DFT results

* Ba₂Cu₃VS₆ (barium copper vanadium sulfide) in No. 15, Sb dopant on a S site (4-fold site), 1 of 12 replaced: PBEsol energy of substitution 2.25 eV
* HfSb in P213: r2SCAN formation enthalpy -0.61 eV per atom